Simulation summary

Formula; Case; Functional; Remark; Result
amorphous indium gallium zinc oxide with an atomic ratio of In:Ga:Zn = 3:1:1; O atom (neighbours In at 2.05 Å (which has 6 O), In at 2.07 Å (5 O), In at 2.09 Å (6 O)), defect-free, melt-quenched sample 2, broadened by 1 eV, energy scale aligned to the experimental peak of ZnO; LAK with a full core hole on r2SCAN geometries; "not checked against measurements; a learned potential made the glass"; "peak cross-section of the O K-edge absorption (1st of 4 peaks) 0.96 Mb; peak cross-section of the O K-edge absorption (2nd of 4 peaks) 0.65 Mb; peak cross-section of the O K-edge absorption (3rd of 4 peaks) 0.83 Mb; peak cross-section of the O K-edge absorption (4th of 4 peaks) 0.43 Mb"
gaseous RuCpMe⁻; doublet, anion of: (cyclopentadienyl)(methyl)ruthenium; r2SCAN-D4//ωB97X-D3(BJ); a ground state's spin is unsure; electronic energy of the quartet relative to the doublet 0.11 eV
the reaction MoOBr* → MoBr* + O* on Si-terminated tetragonal MoSi2(112) precovered with 12.1 O per nm²; 1.24 nm² cell; r2SCAN+rVV10//rev-vdW-DF2; "the same calculation in rev-vdW-DF2 missed its lab check on clean surfaces' barriers; the layer has a lower arrangement that the search missed; the barrier may be too high, as the path starts above the reactants' lowest state; the surface itself rearranges; the layer rearranges into a higher form than its reference, and a lower one may exist; may include a further rebuilding of the surface"; energy of the transition state less that on the clean surface, both relative to the gas 2.66 eV
*OH → *H + *O on Ir(111), O precoverage 9.7 atoms/nm²; slab area 1.03 × 10⁻¹⁴ cm² per cell; RPBE//rev-vdW-DF2; "not checked against measurements; the layer rearranges into a higher form than its reference, and a lower one may exist; the search may have missed a lower arrangement of the layer"; reaction energy (each species adsorbed separately) 1.11 eV